{"compound": "Cu8Ga", "space_group": "I4/mmm", "method": "r2SCAN", "energy released in the reaction with solid sulfur [eV per S atom]": 1.22, "first-step mass gain due to S uptake [%]": 11.1}
{"compound": "ScCu2As2", "space_group": "P-3m1", "method": "r2SCAN", "remark": "the crystal is unstable", "energy released in the reaction with solid sulfur [eV per S atom]": 1.58}
{"compound": "FeCo8", "space_group": "I4/mmm", "method": "r2SCAN", "remark": "the crystal is unstable", "energy released in the reaction with solid sulfur [eV per S atom]": 1.08}
{"compound": "Cu7Si", "space_group": "Fm-3m", "method": "r2SCAN", "energy released in the reaction with solid sulfur [eV per S atom]": 1.01, "first-step mass gain due to S uptake [%]": 23.7}
{"compound": "Pd3Cu5", "space_group": "Im-3m", "method": "r2SCAN", "remark": "the crystal is unstable", "energy released in the reaction with solid sulfur [eV per S atom]": 0.82}
{"compound": "Fe6CoGe", "space_group": "R-3m", "method": "r2SCAN", "remark": "the crystal is unstable", "energy released in the reaction with solid sulfur [eV per S atom]": 1.16}
{"compound": "L12 TaCo3", "space_group": "Pm-3m", "method": "r2SCAN", "remark": "the crystal is unstable", "energy released in the reaction with solid sulfur [eV per S atom]": 1.83}
{"compound": "auricupride (Cu3Au)", "method": "r2SCAN", "energy released in the reaction with solid sulfur [eV per S atom]": 0.63, "first-step mass gain due to S uptake [%]": 11.0}
{"compound": "Cu7Ge", "space_group": "Fm-3m", "method": "r2SCAN", "energy released in the reaction with solid sulfur [eV per S atom]": 0.88, "first-step mass gain due to S uptake [%]": 24.8}
{"compound": "CeCuIn", "space_group": "P-62m", "method": "r2SCAN", "energy released in the reaction with solid sulfur [eV per S atom]": 4.27, "first-step mass gain due to S uptake [%]": 3.2}
{"compound": "HfCuSi", "space_group": "Pnma", "method": "r2SCAN", "energy released in the reaction with solid sulfur [eV per S atom]": 1.91, "first-step mass gain due to S uptake [%]": 11.9}